First-principles data

Calculations on the (110) surface of Sc4Pd5Ag [P4/mmm] (9.3 Å film) with HSE06 yield a work function of 3.78 eV.
Calculations on a 2D slab of MnPdTe2 [R3m] (thickness 1 layer) with r2SCAN+rVV10 yield a N(E) within ~0.2 eV of EF of 0.519 states/eV per atom, a spin polarization around the Fermi energy of 43.27 % and a maximum local spin moment of 4.134 μB.
Calculations on a (010)-oriented FeCoSi surface [Pnma] (t_film = 5.6 Å) with LDA yield a work function of 5.00 eV.
Calculations on Ti3Ni2 [P4/mmm] with PBEsol yield a heat of formation of -0.30 eV per atom.
With HSE06, we obtain for a neutral Cu-on-Pt antisite (Cu_Pt) (next to 3 Au, 6 Cu and 3 Pt) in Pt3Au2Cu4 [C2/m] (36-atom supercell) a N(E) within ~0.4 eV of EF of 0.260 states/eV per atom.
Calculations on a substitutional Nb impurity at the Y site (Nb_Y) in yttrium vanadate [I41/amd] (1 out of 6) with r2SCAN yield a unit-cell parameter a of 7.058 angstrom, a lattice parameter c of 6.252 angstrom, an average of the 8 shortest interatomic distances from the doping site of 2.199 angstrom and a relative change in volume per atom of -2.707 %.
With SCAN+rVV10, we obtain for a substitutional Nb impurity at the Sc site (Nb_Sc) in ScTiNi [P-62m] (1 out of 9) (remark: doubtful: it includes the strain energy of another functional's geometry) a substitutional energy of 0.94 eV.
Calculations on the (110) surface of Mg4In3Ga2 [C2/m] (8.0 Å film) with r2SCAN (remark: doubtful: the cells may differ in a second way, such as a distortion that only some of them made, so their differences needn't come from the stated change) yield a N(E) within ~0.2 eV of EF of 0.317 states/eV per atom.